Formula	System	Theory	Remark	Standard deviation of the whole ESR pattern from In, Ga and H hyperfine splittings (mean over 21 sites) [mT]	Standard deviation of the whole ESR pattern from In, Ga and H hyperfine splittings (lowest of 21 sites) [mT]	Standard deviation of the whole ESR pattern from In, Ga and H hyperfine splittings (highest of 21 sites) [mT]	Scatter (1σ) of the standard deviation of the whole ESR pattern from In, Ga and H hyperfine splittings (over 21 sites) [mT]
amorphous Ga-Zn oxide (Ga:Zn = 5:1)	O vacancy holding one H (charge 0; with one electron trapped on metals)	HSE06 on r²SCAN geometries	not checked against measurements; a learned potential made the glass; such forms are almost never the stable ones; some sites may ionize in a larger cell; some sites aren't minima in HSE06	96.3	44.5	195.3	44.7